crystal	space group	system	functional	remark	isotropic ⁶⁹Ga hyperfine coupling a [MHz]	axial ⁶⁹Ga hyperfine coupling b (A∥ = a + 2b) [MHz]
β-Ga2O3	C2/m	Ca on Ga's site next to In on Ga's site, charge 0, spin 1/2, on the Ga site with 6 O at a mean 2.00 Å and the Ga site with 6 O at a mean 2.00 Å, about C1 symmetry, nucleus: Ga with 6 O at 1.94 to 2.08 Å, 4.39 Å from the atom with the most spin	r²SCAN on HSE06 geometries	the isotropic part lacks core polarization; in a test radical the isotropic part was over 25% off the all-electron value	-14.1	0.83